- O vacancy near the interface of SiO$_{2}$ on Si-strained Si$_{0.5}$Ge$_{0.5}$(001), 0.9 Å into the Si0.5Ge0.5 from interface 1, total charge 0, reaction: Si-Si + H2O → Si-OH + H-Si: HSE (remark: one path at one site in one model; the bonds that change differ from those named; not checked against measurements) energy at the top of the minimum-energy path relative to the unreacted neutral site and isolated H$_{2}$O 0.40 eV, formation energy of the final state from the neutral site and gas-phase H$_{2}$O -1.03 eV
- an O vacancy near the interface of SiO2 on Si(001) (model 3), 0.9 Å into the Si from interface 1, total charge 0, reaction: Si-Si + H2O → Si-OH + H-Si: RPBE (remark: one path at one site in one model; the bonds that change differ from those named; not checked against measurements) energy at the top of the minimum-energy path relative to the unreacted neutral site and isolated H$_{2}$O 1.07 eV, formation energy of the final state from the neutral site and gas-phase H$_{2}$O -0.19 eV
- a regular Ge-O bond near the interface of GeO2 on Ge(001), 1.4 Å into the amorphous GeO2 from interface 1, total charge 0, reaction: among the atoms of Ge-O + H2O, a step that breaks Ge-O and O-H and forms Ge-O and O-H: r2SCAN+rVV10 (remark: one path at one site in one model; a more direct path may be much lower; more than one step, with one saddle converged; not checked against measurements) energy at the top of the minimum-energy path relative to the unreacted neutral site and isolated H$_{2}$O 0.18 eV